| Compound | Symmetry | System | Theory | Remark | Result |
|---|---|---|---|---|---|
| CH2C(O)O + O → CHC(O)O + OH reaction with all species adsorbed on Pt(111) | - | - | rev-vdW-DF2 | not checked against measurements | reaction energy (each species adsorbed separately) -0.02 eV |
| β-Si3N4(0001) with Cl and NH coverages of 6.0 and 6.0 nm⁻² | - | etch step (*N)2(*NH)SiCl + HCl(g) → (*N)(*NH)SiCl2 + *NH (HCl breaking the Si-N back bond (to *N)), 1.50 nm² cell | HSE06-D3(BJ)//r2SCAN+rVV10 with a ωB97M-V cluster correction | r2SCAN+rVV10 missed its lab check on barriers; a higher saddle may lie on the way; the saddle covers only a later part of the step; the saddle may be that of another motion | activation barrier (from the adsorbed state) 2.76 eV; transition-state energy (relative to the separated reactants) 2.61 eV |
| Ir_i in amorphous AlN | - | charge 0, mean over cells | DFT (r2SCAN) | a learned potential made the glass | Bader charge of Ir (at the transition state of migration) -0.81 e; net spin moment (at the transition state of migration) 1 μB; distance from Ir to its nearest atom (at the transition state of migration) 2.01 Å; strain energy of the glass (at the transition state of migration) 3.80 eV |
| amorphous SiO2 with 4.1 × 10¹⁴ OH groups/cm² | - | reaction (O)2AlCl* + H2O → (O)2Al(OH)* + HCl (co-reactant's ligand exchange; following O-H* + AlCl3 → O-AlCl2* + HCl and then O-H* + O-AlCl2* → (O)2AlCl* + HCl; the grafted Al is bonded to two O and one OH of the surface), 1.45 nm² cell | r2SCAN+rVV10 | this method missed its lab check on barriers; a lower path may exist; no saddle was found; one patch of a glass that a learned potential made | activation barrier (from the adsorbed state) 1.93 eV; overall barrier (largest rise from any state to a later one, desorption included) 1.93 eV |
| fluorinated rutile SnO2(110) surface with F coverage of 9.3 nm⁻² | - | top Sn atom (originally bonded to 5 O and 1 F) carrying 1 DME (DME = 1,2-dimethoxyethane), 1.29 nm² cell | r2SCAN+rVV10 | a state may be metastable; sensitive to the slab's thickness | Bader charge of the Sn atom 2.59 e; total Bader charge of the ligands 0.15 e; outward displacement of the Sn atom 0.09 Å; length of the Sn atom's shortest bond to the surface 2.02 Å; number of the Sn atom's remaining bonds to the surface 5 |
| wurtzite GaN | No. 186 | S_N–V_N center, net spin 1 μB at charge +1 and 0 μB at charge 0 | DD-r2SCAN | - | transition level above valence band (+1/0) 2.79 eV; transition level below conduction band (+1/0) 0.90 eV |
| a-InGaZnO4 (low density, 5.24 g/cc) | - | hydroxyl's O at interstitial H (charge +1) | LAK ΔSCF on r2SCAN geometries | a learned potential made the glass; without the cell's charged background, about 0.2 eV higher per unit of positive charge; some sites aren't minima in HSE06; some sites include a lasting rearrangement of the glass | core-level O 1s binding-energy shift (relative to its element's mean in the defect-free film, mean over 36 sites) 1.68 eV; core-level O 1s binding-energy shift (relative to its element's mean in the defect-free film, lowest of 36 sites) 0.63 eV; core-level O 1s binding-energy shift (relative to its element's mean in the defect-free film, highest of 36 sites) 2.32 eV |
| I substituted for one Si atom in the top plane of the Si-terminated hexagonal MoSi2(10-11) surface | - | I relaxes off the site | r2SCAN+rVV10 on rescaled rev-vdW-DF2 geometries | the same calculation in rev-vdW-DF2 missed its lab check on pure metals | substitution energy (I taken from gaseous HI minus ½ H2, Si returned to solid Si) -0.73 eV; segregation energy (from the like site 4.5 Å deep, negative if this site is favored) -5.48 eV |
| gaseous ReO3Br | - | name: bromotrioxorhenium | binary-encounter-Bethe (BEB) theory on G0W0 levels//ωB97X-D3(BJ) | not checked against measurements | total electron-impact ionization cross section at 100 eV 12.1 Å²; total electron-impact ionization cross section at 200 eV 10.2 Å²; total electron-impact ionization cross section at 500 eV 6.24 Å²; total electron-impact ionization cross section at 1000 eV 3.85 Å² |
| β-SiC | - | Au_Si, net spin 2 μB at charge -1 and 1 μB at charge -2 | hybrid DFT (HSE06) | the spin is unsure; such energies were too low in their lab check | vertical photoionization energy (electron release from charge -2) 0.32 eV; vertical emission energy if radiative (hole capture at charge -2) 1.91 eV |
| AlH(N(CH3)2)(a) → Al(N(CH3)2)(a) + H(a) over Al-terminated NiAl(100) | - | - | harmonic transition-state theory on optB88-vdW//rev-vdW-DF2 | the same calculation in rev-vdW-DF2 missed its lab check on barriers | log10 of the forward rate constant in s⁻¹ (200 °C) 10.2; log10 of the forward rate constant in s⁻¹ (300 °C) 10.8; log10 of the forward rate constant in s⁻¹ (400 °C) 11.2; log10 of the backward rate constant in s⁻¹ (300 °C, per site at unit coverages) 9.2 |
| ZrHfO4 | No. 7 | V_O–V_Zr center, on the O site with 1 Hf + 2 Zr neighbours at a mean 2.11 Å, net spin 1 μB at charge +1 and 0 μB at charge 0, in a metastable form at charge +1 | DFT (r2SCAN) | such barriers missed their lab check, and real ones can be far lower | classical capture barrier from the configuration-coordinate curves (electron capture at charge +1) 1.57 eV |
| a-Ga-Zn-O (cation ratio Ga:Zn = 1:5) | - | Zn atom (bonded to 4 O; 3.77 Å from the defect) at an O vacancy holding two H (charge 0; as two H on metals; the missing O was bonded to 4 Zn; nearest metals Zn at 1.6 Å, Zn at 2.1 Å, Zn at 2.1 Å, Zn at 2.7 Å and Zn at 3.5 Å) | DFT (r2SCAN) | not checked against measurements; a learned potential made the glass; includes a lasting rearrangement of the glass; with the core hole its sign may differ | initial-state Zn 1s binding-energy shift (relative to its element's mean in the defect-free film) -0.30 eV; initial-state Zn 1s binding-energy shift (relative to the same atom without the defect) -0.27 eV |
| Ru(hfac)2(CO)2 adsorbed on Ru(0001) precovered with 23.9 B per nm² | - | 1.59 nm² cell, hfac: hexafluoroacetylacetonate | rev-vdW-DF2 | the search may have missed a lower arrangement of the layer | net Bader charge on the adsorbate -1.40 e; work function change on adsorption 0.62 eV; highest harmonic wavenumber of the adsorbate 3158 cm-1 |
| Mo | Im-3m | ordered alloy with S on 1 of 16 Mo sites, neutral Mo15S cell of symmetry P4mm, in tension along [100], other stresses relaxed | DFT (PBEsol) | not checked against measurements; the cell distorts with no load, and only one orientation of that was followed; earlier instabilities weren't tested | ideal tensile strength (first peak of the true stress) 21.7 GPa; engineering tensile strain at the peak stress 12.5 %; change in the ideal tensile strength from the pure host's -28.1 % |
| aqueous cleavage of the Si-P bond of Si(OH)3-PH2 (a cluster model of phosphorus-doped silicon) by HF | - | 3 further explicit waters, etchant at 1 mol/L, an alternative to the lowest path found, direct path with no adduct | ωB97M-V/SMD//B3LYP-D4 | this method missed its lab check | Gibbs energy barrier at 25 °C (largest rise from the reactants or any minimum reached first) 80.5 kJ/mol |
| diffusion of subsurface N toward the stepped Rh(211) surface | - | the most weakly bound atom of an adsorbed layer of 9.9 N atoms/nm² (7 per cell), with the others left on the surface, from its most stable site up to 2.15 Å deep to that on the surface | BEEF-vdW on rescaled rev-vdW-DF2 geometries | not checked against measurements; a whole plane shifted sideways, so it may depend on the slab's size | overall barrier (without zero-point energy) 0.71 eV |
| initially bare tetragonal SrTiO3(001), TiO2-ended, after replacing 2.5 O per nm² by S | - | 1.21 nm² cell | r2SCAN+rVV10 | a rebuilt layer, which a real surface needn't reach | mean Bader charge (added S bonded to 1 Sr and 2 Ti) -1.18 e; mean S-Sr bond length (added S bonded to 1 Sr and 2 Ti) 2.869 Å; mean S-Ti bond length (added S bonded to 1 Sr and 2 Ti) 2.419 Å |
| amorphous In-Ga oxide (In:Ga = 1:5) | - | O atom (bonded to 1 In and 2 Ga; 2.77 Å from the defect) at an O vacancy holding one H (charge -1; as H on metal; the missing O was bonded to 3 Ga; nearest metals Ga at 1.8 Å, Ga at 1.8 Å, Ga at 2.6 Å, Ga at 3.4 Å and Ga at 3.5 Å) | DFT (r2SCAN) | not checked against measurements; a learned potential made the glass; metals trap two of the electrons, and in HSE06 such forms are almost never as stable as charge +1; includes a lasting rearrangement of the glass; without the cell's charged background, about 0.2 eV higher per unit of positive charge; with the core hole its sign may differ | initial-state O 1s binding-energy shift (relative to its element's mean in the defect-free film) 0.20 eV; initial-state O 1s binding-energy shift (relative to the same atom without the defect) 0.04 eV |
| hexagonal BN | - | Be_B–N_B center, at the measured lattice, charge 0, Cs symmetry | hybrid DFT (HSE06) | - | mean distance from N to 2 N neighbours (for the defect's N) 1.359 Å |
| elementary step CH3CH2CH* → CH3CH2C* + H* on D0₂₃-type ZrAl3(110) with Al termination | - | - | rev-vdW-DF2 | this method missed its lab check | activation barrier from the adsorbed reactant 1.12 eV |
| Mg_Mo in free-standing monolayer 2H-MoSe2 | - | - | r2SCAN+rVV10 | a lower bound, as the guest's own compounds aren't counted; not checked against measurements | formation energy when neutral (Mo-rich, with Mg from hcp Mg) 2.87 eV; formation energy when neutral (Se-rich, with Mg from hcp Mg) 0.83 eV |
| bixbyite In2O3 | No. 206 | N_O, charge +3, C1 symmetry, local vibrational mode: the only one, mainly a stretch of O-N | DFT (r2SCAN) | - | share of the mode's kinetic energy (on the defect's N) 0.53; share of the mode's kinetic energy (on an O 1.27 Å from the defect's N) 0.47; angle of the motion from a ⟨110⟩ direction (for the defect's N) 3 degrees |
| bare Cu2O(111) | - | etch step HF(g) → F (on 1 Cu) + H (on 1 O), with the surface's Cu-Cu, Cu-Cu and Cu-Cu formed, and Cu-Cu, Cu-Cu, Cu-Cu, Cu-Cu, Cu-Cu and Cu-Cu parted (HF splitting its H-F bond, starting over Cu and O), 1.24 nm² cell | r2SCAN+rVV10 | the starting surface has a lower form; the surface is metastable, as it has a lower form | highest occupied level of the slab (before the step, relative to vacuum) -5.20 eV; lowest unoccupied level of the slab (before the step, relative to vacuum) -4.31 eV; change in the cell's outward dipole (with the products adsorbed, from the surface before the step) -0.02 e Å |